Calculations on a (101)-oriented surface of V5GaGe2 (vanadium gallium germanide) (space group No. 140) (4.3 Å thick film) with DFT (PBEsol) yield a calculated E_g of 0.00 eV.
Calculations on LaTaGe (space group P4/nmm) with optB88-vdW yield a calculated E_g of 0.00 eV.
With r2SCAN+SOC, we obtain for intermetallic Y2Pd2In (space group No. 127) a calculated E_g of 0.00 eV.
With DFT (PBEsol), we obtain for Mn4Co6SiGe (space group No. 38) a calculated E_g of 0.00 eV.